First-principles data

r²SCAN run on GaN, layered hexagonal, buckling suppressed by constraint, Sc dopant on 16.7% of cation sites, epitaxially strained to the (0001) plane of the wurtzite phase at +1% biaxial strain, single Ga40Sc8N48 SQS (remark: not checked against measurements) finished: energy relative to the wurtzite film = 396.3 meV per formula unit
r²SCAN run on InGaZnO4 (amorphous, low density, 5.53 g/cm³), Ga atom (bonded to 5 O at 1.86 to 2.23 Å), quenched sample no. 2, free of defects (remark: such values missed their lab check; a learned potential made the glass; the sign means little, as η is near 1) finished: C_Q(⁷¹Ga) = -14.5 MHz, quadrupolar asymmetry parameter η_Q = 0.99
RPBE//r²SCAN+rVV10 run on β-ZrF4 (100) surface, reaction Zr(C2H5)* + F* + Zn(C2H5)2(g) → Zr(C2H5)2* + ZnF(C2H5)(g) at a top Zr atom (originally bonded to 6 F), 1.54 nm² supercell (remark: not checked against measurements) finished: energy change on ligand uptake = 2.05 eV
transition-state theory on r²SCAN+rVV10 run on a-Ta2O5 (4.7 OH/nm²), reaction Ru(tmm)(CO)3 → Ru(tmm)(CO)2* + CO (Ru(tmm)(CO)3 = tricarbonyl(trimethylenemethane)ruthenium) at a full inhibitor layer of ethanol (bound by EtOH + OH* → C2H5O* + H2O; 4.7 per nm²), less one molecule per cell,, surface cell area 1.27 nm², p = 10 Pa (remark: not checked against measurements; a higher saddle may lie on the way; from a constrained structure, not a true saddle; one patch of a glass that a learned potential made; the constraint may raise the top; the slab has a lower form; with estimated vibrations) finished: log10 of the net turnover frequency in s⁻¹ at 150 °C, neglecting competing reactions = -34.7, log10 of the net turnover frequency in s⁻¹ at 250 °C, neglecting competing reactions = -28.2, log10 of the net turnover frequency in s⁻¹ at 350 °C, neglecting competing reactions = -23.8
r²SCAN+rVV10 run on α-cristobalite SiO2(101) with 4.9 single silanols per nm², etch step (*O)HfF3 + HCl(g) → *OH + HfClF3(g) (HCl breaking the last Hf-O back bond; once the site has reacted with 2 HF; Hf in place of the reacting Si atom; the site also has a dative bond to *OH), 1.63 nm² cell (remark: the reference surface relaxed to a lower form) finished: O–H distance of the newly created bond at the product geometry = 0.97 Å
dielectric-dependent range-separated hybrid r²SCAN run on an adatom of S on the Se face on free-standing monolayer MoSSe (Janus 2H) (remark: a charge is only barely stable) finished: stable charge state at midgap Fermi level = 0.00 e, largest stable q (signed) = 0.00 e, lowest accessible stable charge state q = -1 e
r²SCAN run on molybdenum (Im-3m), (100) surface, 15.8 Å thick slab, relaxed (1×1) surface, cleaved between atomic layers 1.58 Å apart, Mo atom 1.36 Å below the topmost atom (remark: r2SCAN probably overstates the clean faces' magnetism) finished: out-of-plane displacement Δz from the bulk site (positive outward) = 0.05 Å, in-plane displacement from the bulk position = 0.00 Å, Bader charge = 0.09 e, minimum Mo-Mo distance = 2.61 Å
ωB97M-V//ωB97X-D3(BJ) run on cleavage of the RuH(PF3)4–H bond in gas-phase RuH2(PF3)4 (remark: not checked against measurements) finished: bond cleavage energy at 0 K = 3.26 eV
GGA-PBEsol run on Rh2P (Fm-3m) (remark: not checked against measurements) finished: Sharvin conductance per unit area through the (001) plane = 0.804 ×10¹⁵ S/m², Sharvin conductance per unit area through the (110) plane = 0.778 ×10¹⁵ S/m², Sharvin conductance per unit area through the (111) plane = 0.789 ×10¹⁵ S/m², direction-averaged specific Sharvin conductance = 0.787 ×10¹⁵ S/m²
r²SCAN-D4//ωB97X-D3(BJ) run on the gas-phase dissociative electron attachment e⁻ + BH2(OH2) → BH(OH2)⁻ (as loosely held pieces) + H (remark: not checked against measurements; the neutral has a lower form) finished: thermochemical reaction threshold ΔE(0 K) = 0.09 eV
r²SCAN ΔSCF on r²SCAN+rVV10 geometries run on bare monoclinic HfO2(-111), C atom (bonded to H, 2 C and Ru; one of 7 alike) of intact adsorbed Ru(EtCp)2, coverage 0.76 per nm² (remark: its lab check passed, but had no case like this) finished: C 1s core ionization energy (relative to the vacuum level of the surface with no adsorbate, calibrated using one experimental peak) = 290.02 eV
RPBE//rev-vdW-DF2 run on surface-bound CH3NC(CH3)N on aluminum-terminated RuAl(100) (remark: the same calculation in rev-vdW-DF2 missed its lab check; the program warned about an electronic state) finished: formation energy (gas-phase references: CH4, NH3, H2) = 3.26 eV